Formula & Space group & Case & lab value & Functional & Result \\
\hline
half-Heusler HfIrAs & F-43m & - & - & r2SCAN meta-GGA & ρ_calc 13.05 g/cm³; energy above the convex hull of competing phases -50 meV/atom; cohesive energy (E_coh) 6.45 eV per atom; DOS(EF) 0.005 per eV per atom \\
orthorhombic KMo₂Br₇ (potassium molybdenum bromide) & No. 42 & - & - & r2SCAN+rVV10 & ρ_calc 4.65 g/cm³; energy above the convex hull of competing phases 32 meV/atom; cohesive energy (E_coh) 3.32 eV per atom \\
Sc2Ni2Ge & P4/mbm & - & - & r2SCAN meta-GGA & ρ_calc 5.97 g/cm³; energy above the convex hull of competing phases 140 meV/atom; cohesive energy (E_coh) 4.82 eV per atom; DOS(EF) 0.54 per eV per atom \\
triclinic Rb₂TlBiS₃ (rubidium thallium bismuth sulfide) & No. 2 & - & - & r2SCAN+rVV10 & ρ_calc 5.00 g/cm³; cohesive energy (E_coh) 3.13 eV per atom \\
orthorhombic CsTh₂Te₆ (cesium thorium telluride) & No. 38 & - & - & HSE06 hybrid DFT & ρ_calc 6.52 g/cm³ \\
α-Na₂Ti₃Cl₈ & - & - & - & r2SCAN meta-GGA & ρ_calc 2.54 g/cm³; energy above the convex hull of competing phases 20 meV/atom; cohesive energy (E_coh) 3.93 eV per atom \\
orthorhombic V₂Be₂SiB & No. 63 & - & - & r2SCAN meta-GGA & ρ_calc 4.60 g/cm³; energy above the convex hull of competing phases 185 meV/atom; cohesive energy (E_coh) 4.99 eV per atom; DOS(EF) 0.34 per eV per atom \\
orthorhombic Ta₂Nb₆Os₇B₂ (tantalum niobium osmium boride) & No. 65 & - & - & r2SCAN meta-GGA & ρ_calc 14.98 g/cm³; energy above the convex hull of competing phases 61 meV/atom; cohesive energy (E_coh) 7.63 eV per atom; DOS(EF) 0.79 per eV per atom \\
orthorhombic CsCuThTe₃ (cesium copper thorium telluride) & No. 62 & spin-paired calculation & - & r2SCAN+rVV10 & ρ_calc 6.50 g/cm³; cohesive energy (E_coh) 4.23 eV per atom \\
tetragonal YPd₂Ge₂ (yttrium palladium germanide) & No. 139 & - & - & r2SCAN meta-GGA & ρ_calc 8.16 g/cm³; energy above the convex hull of competing phases -24 meV/atom; cohesive energy (E_coh) 4.85 eV per atom; DOS(EF) 0.47 per eV per atom \\
tetragonal Sr₃CrRh₂O₉ (strontium chromium rhodium oxide) & No. 123 & - & - & r2SCAN meta-GGA & ρ_calc 6.21 g/cm³; cohesive energy (E_coh) 5.09 eV per atom; DOS(EF) 0.585 per eV per atom \\
rock-salt SiC & Fm-3m & - & SiC (6H, P63mc): density = 3.211 g/cm³ (300 K); SiC (phase not stated): cohesive energy = 1250 kJ/mol & GGA-PBE & ρ_calc 3.99 g/cm³; energy above the convex hull of competing phases 738 meV/atom; cohesive energy (E_coh) 5.68 eV per atom; DOS(EF) 0.18 per eV per atom \\
cubic intermetallic LiScRhBi & No. 216 & - & - & r2SCAN meta-GGA & ρ_calc 8.64 g/cm³; energy above the convex hull of competing phases 48 meV/atom; cohesive energy (E_coh) 4.04 eV per atom \\
Th2Pt5In4 & R3m & - & - & r2SCAN meta-GGA & ρ_calc 13.15 g/cm³; energy above the convex hull of competing phases 25 meV/atom; cohesive energy (E_coh) 5.46 eV per atom; DOS(EF) 0.49 per eV per atom \\
Li2HfN2 & R-3m & - & - & r2SCAN meta-GGA & ρ_calc 7.14 g/cm³; cohesive energy (E_coh) 4.81 eV per atom \\
MnTcI2Br4 & C2 & - & - & r2SCAN+U & ρ_calc 4.44 g/cm³ \\
SrIrBe & P63/mmc & - & - & r2SCAN meta-GGA & ρ_calc 8.00 g/cm³; cohesive energy (E_coh) 4.53 eV per atom; DOS(EF) 0.39 per eV per atom \\
monoclinic Tl₂O₂F & No. 12 & - & - & r2SCAN+rVV10 & ρ_calc 7.73 g/cm³; energy above the convex hull of competing phases 110 meV/atom; cohesive energy (E_coh) 3.38 eV per atom \\
cubic ordered Zr₀.₅Ti₀.₅C & No. 227 & - & - & r2SCAN meta-GGA & ρ_calc 5.83 g/cm³; energy above the convex hull of competing phases 65 meV/atom; cohesive energy (E_coh) 7.33 eV per atom; DOS(EF) 0.13 per eV per atom \\
tetragonal intermetallic HfTa₂V₆ & No. 141 & - & - & GGA-PBE & ρ_calc 10.08 g/cm³; cohesive energy (E_coh) 6.16 eV per atom; DOS(EF) 2.13 per eV per atom \\
tetragonal Cs₂Cu₃CdSe₄ (cesium copper cadmium selenide) & No. 115 & - & - & r2SCAN meta-GGA & ρ_calc 5.70 g/cm³; energy above the convex hull of competing phases 34 meV/atom; cohesive energy (E_coh) 3.15 eV per atom; DOS(EF) 0.46 per eV per atom \\
cubic Na₄MoO₅ (sodium molybdenum oxide) & No. 216 & - & - & r2SCAN meta-GGA & ρ_calc 2.26 g/cm³; energy above the convex hull of competing phases 181 meV/atom; cohesive energy (E_coh) 4.29 eV per atom \\
DyOsB2 & Pnma & - & - & GGA-PBE & ρ_calc 12.43 g/cm³; energy above the convex hull of competing phases -3 meV/atom; DOS(EF) 0.43 per eV per atom \\
NpNiGa5 & P4/mmm & - & - & r2SCAN meta-GGA & ρ_calc 8.85 g/cm³; energy above the convex hull of competing phases -8 meV/atom; cohesive energy (E_coh) 3.75 eV per atom; DOS(EF) 0.33 per eV per atom \\
orthorhombic SrMo₂O₄ (strontium molybdenum oxide) & No. 63 & - & - & r2SCAN+U & ρ_calc 6.41 g/cm³; energy above the convex hull of competing phases 45 meV/atom \\
trigonal intermetallic Mg₂Ir₃Ga & No. 164 & - & - & r2SCAN meta-GGA & ρ_calc 13.49 g/cm³; cohesive energy (E_coh) 5.06 eV per atom; DOS(EF) 0.35 per eV per atom \\
monoclinic Cs₂MnFeCl₆ (cesium manganese iron chloride) & No. 12 & - & - & r2SCAN+rVV10 & ρ_calc 3.75 g/cm³; cohesive energy (E_coh) 3.65 eV per atom \\
hexagonal U₃Rh₂CuZn₃H₂ & No. 189 & - & - & r2SCAN meta-GGA & ρ_calc 10.93 g/cm³; cohesive energy (E_coh) 3.94 eV per atom; DOS(EF) 0.727 per eV per atom \\
TlCa2TaO6 & P21/c & - & - & r2SCAN+rVV10 & ρ_calc 7.26 g/cm³; energy above the convex hull of competing phases 14 meV/atom; cohesive energy (E_coh) 5.97 eV per atom \\
monoclinic BaSe₁₁O₂₃ & No. 7 & - & - & r2SCAN+rVV10 & ρ_calc 4.31 g/cm³; cohesive energy (E_coh) 3.71 eV per atom \\
hexagonal Li₅SrO₂N & No. 194 & - & - & r2SCAN meta-GGA & ρ_calc 2.98 g/cm³; energy above the convex hull of competing phases 59 meV/atom; cohesive energy (E_coh) 3.71 eV per atom \\
Ca3PrPd2Hg2 & P4/mmm & - & - & r2SCAN meta-GGA & ρ_calc 7.44 g/cm³; energy above the convex hull of competing phases 69 meV/atom; DOS(EF) 0.53 per eV per atom \\